Calculated properties

Formula & Space group & System & Functional & Remark & Result \\
\hline
TaW$_2$Ti & Imm2 & - & DFT-HSE06 & - & lowest Γ-point phonon frequency excluding acoustic modes (imaginary reported as negative) 135.6 1/cm \\
chalcopyrite silver gallium disulfide & - & ε_[110] = +1.2%, uniaxial & DFT-HSE06 & - & lowest Γ-point phonon frequency excluding acoustic modes (imaginary reported as negative) 39.80 1/cm \\
Ba$_2$Zn$_3$ & Immm & - & MACE-MPA-0 (machine-learned potential) & - & lowest Γ-point phonon frequency excluding acoustic modes (imaginary reported as negative) 40.17 1/cm \\
ordered In$_{0.4}$Al$_{0.6}$As$_{0.6}$P$_{0.4}$ & Imm2 & - & DFT-r2SCAN & - & lowest Γ-point phonon frequency excluding acoustic modes (imaginary reported as negative) 56.40 1/cm \\
InAu5Al & P4/mmm & - & DFT-PBEsol & - & lowest Γ-point phonon frequency excluding acoustic modes (imaginary reported as negative) 51.10 1/cm; basal-plane resistivity due to electron-phonon scattering at 300 K 10.82 uOhm cm; phonon-limited resistivity along the c axis at 300 K 10.24 uOhm cm; λ$_e$-ph 0.483; average distance an electron travels between collisions at 300 K 9.993 nm \\
CuPtF$_6$ & R-3 & - & PET-OMat-S (machine-learned potential) & - & lowest Γ-point phonon frequency excluding acoustic modes (imaginary reported as negative) 125.3 1/cm \\
NbSiAs & P4/nmm & - & PET-MAD-S 1.6 (machine-learned potential) & - & lowest Γ-point phonon frequency excluding acoustic modes (imaginary reported as negative) 116.2 1/cm \\
ordered Ca$_2$NCl$_{0.5}$I$_{0.5}$ & R-3m & (11-20) in-plane biaxial strain of +2.4%, no out-of-plane cell relaxation & SevenNet-l3i5 (machine-learned potential) & - & lowest Γ-point phonon frequency excluding acoustic modes (imaginary reported as negative) 44.99 1/cm \\
SnHgS2 & P3m1 & - & PET-OMAD-S (machine-learned potential) & doubtful: it relaxed to a cell whose proportions differ from the given one's by over 8% & lowest Γ-point phonon frequency excluding acoustic modes (imaginary reported as negative) 15.91 1/cm \\
ZrGaAl2 & I4/mmm & at 10 GPa & DFT-HSE06 & - & lowest Γ-point phonon frequency excluding acoustic modes (imaginary reported as negative) 93.43 1/cm \\
SnPbSi$_2$CGe$_3$ & Cm & - & PET-MAD-S 1.6 (machine-learned potential) & - & lowest Γ-point phonon frequency excluding acoustic modes (imaginary reported as negative) 49.58 1/cm \\
Sc$_2$AgGa$_3$ & Pmm2 & pressure: 4 GPa & PET-OMat-S (machine-learned potential) & - & lowest Γ-point phonon frequency excluding acoustic modes (imaginary reported as negative) 73.55 1/cm \\